When a Cl atom (in Cl2Ti; bonded to Ti, and to Mo of the surface; one of 2 alike) of reacted TiCl4 (split into Cl2Ti (on Mo) and 2 × Cl (on Mo)) on clean Mo(110) (adsorption density 0.89 nm⁻²) is calculated with RPBE ΔSCF on r²SCAN+rVV10 geometries (remark: its lab check passed, but had no case like this; other products may be lower), the binding energy of the Cl 2p3/2 photoemission line (zero at the Fermi level, calibrated using one measured line) is 199.00 eV.
When one HF molecule in amorphous SiOCN (hydrogen content 11 at.%, cell composition Si40O40N18C10H14) (at one cell's bottleneck, in a ring of 12 Si, 1 C, 5 N and 6 O atoms, centred 2.33 Å from the nearest atom of the undisturbed glass, closest contact H to H 1.78 Å) is calculated with r²SCAN+rVV10 (remark: not checked against measurements; the glass is a bond-switching model; for the intact gas, which may also react with the glass; one of the path's saddles is unconfirmed, so the barrier may be too low), the percolation barrier for permeation through the glass, measured from the free gas is -0.22 eV, the activation energy for diffusion, from the most stable site to the top of the easiest path through the glass is 0.60 eV and the change in the permeation barrier due to zero-point motion is 0.03 eV.
When interstitial oxygen in amorphous indium gallium zinc oxide (In:Ga:Zn = 4:1:1) (at the position where it settles into a peroxide moiety at charge 0, one O bridging In atoms at 2.10 and 2.37 Å, the other bridging In atoms at 2.23 and 2.28 Å) is calculated with HISS (remark: a learned potential made the glass; not checked against measurements, and a related check on crystals missed; a single hole may be bound too weakly; one site in one model; a lower form of another sort isn't counted), the correlation energy U including structural relaxation is -1.10 eV.
We ran r²SCAN+rVV10//rev-vdW-DF2 on Al(CH3CH(CH2)CH3)3Br* → Al(CH3CH(CH2)CH3)2Br* + CH3CH(CH2)CH3* on the Al/Sc-terminated Al3Sc(111) surface (remark: the same calculation in rev-vdW-DF2 missed its lab check) and found that its E_a from the adsorbed reactant is 0.57 eV.
We ran ωB97X-D3(BJ) on the gas-phase abstraction SiH(CH3)3 + O → Si(CH3)3 + OH and found that its entropy change of the reaction at 298 K and 1 bar is 28.4 J/(mol K) and its zero-point vibrational energy contribution to the heat of reaction is -2.2 kJ mol⁻¹.
When the etch step (*Si)GeH2F → *SiF + GeH2(g) (GeH2 leaving) on Si(111):H (1 H per top Si) (1.15 nm² surface cell) is calculated with r²SCAN+rVV10 (remark: the saddle covers only part of the step; so low a frequency is only rough), the lower bound on the magnitude of the TS imaginary frequency is 114 cm^-1.
We ran ωB97X-D3(BJ) on gaseous Ta(vinyl)F4⁻ (doublet, anion of: tetrafluoro(vinyl)tantalum) and found that its energy of zero-point vibrations is 1.282 eV.
When the (101) surface of NiSi (Pnma) (outer planes as cut: Si/Si/Si/Si at depths of 0.0/0.6/1.4/2.0 Å, axes: 5.2 × 3.4 × 5.6 Å) is calculated with r²SCAN+rVV10//rev-vdW-DF2 (remark: not checked against measurements), the E_vac − E_F is 4.90 eV. Measurements on NiSi (Pnma) find a work function of 4.84 eV.